Tm2O2(CN2) (P-3m1) by r2SCAN meta-GGA => electron density of states mass 0.70 m_e, effective density of conduction states at 300 K 1.5e+19 per cm³, distance to the next conduction band 1.24 eV, hole mass 2.9 m_e, hole density of states mass 8.1 m_e, effective density of valence states at 300 K 5.8e+20 per cm³
NaCuCl$_2$ (Pnma) by r2SCAN meta-GGA => electron density of states mass 0.59 m_e, effective density of conduction states at 300 K 1.1e+19 per cm³, distance to the next conduction band 0.57 eV, hole mass 4.7 m_e, hole density of states mass 8.3 m_e, effective density of valence states at 300 K 6e+20 per cm³
monoclinic RbK2PbF8 (P2/m, no. 10) by r2SCAN meta-GGA => electron density of states mass 26 m_e, effective density of conduction states at 300 K 3.4e+21 per cm³, distance to the next conduction band of its spin 2.06 eV, hole density of states mass 22 m_e, effective density of valence states at 300 K 2.5e+21 per cm³, distance to the next valence band of its spin 0.04 eV
Fe$_3$CrV$_4$O$_{16}$ (C2) by r²SCAN+U => electron density of states mass 10 m_e, effective density of conduction states at 300 K 8.5e+20 per cm³, distance to the next conduction band of its spin 0.01 eV, hole density of states mass 22 m_e, effective density of valence states at 300 K 2.7e+21 per cm³, distance to the next valence band of its spin 0.00 eV
Rb6MgBr8 (Fm-3m) by r²SCAN+rVV10 => electron density of states mass 0.44 m_e, effective density of conduction states at 300 K 7.2e+18 per cm³, distance to the next conduction band 1.60 eV, hole mass 4.5 m_e, hole density of states mass 12 m_e, effective density of valence states at 300 K 1.1e+21 per cm³
KBaRhO$_3$ (C2/m) by r2SCAN meta-GGA => electron density of states mass 14 m_e, effective density of conduction states at 300 K 1.3e+21 per cm³, distance to the next conduction band of its spin 0.00 eV, hole mass 1.9 m_e, hole density of states mass 7.5 m_e, effective density of valence states at 300 K 5.1e+20 per cm³
ordered K$_{0.5}$Na$_{2.5}$Bi (P3m1) by r²SCAN+rVV10 => electron density of states mass 0.057 m_e, effective density of conduction states at 300 K 3.4e+17 per cm³, distance to the next conduction band 1.73 eV, hole mass 1.5 m_e, hole density of states mass 3.9 m_e, effective density of valence states at 300 K 1.9e+20 per cm³
BaGaSb (P3m1) by r²SCAN+rVV10 => electron density of states mass 0.29 m_e, effective density of conduction states at 300 K 3.9e+18 per cm³, distance to the next conduction band 1.65 eV, hole mass 0.30 m_e, hole density of states mass 1.5 m_e, effective density of valence states at 300 K 4.6e+19 per cm³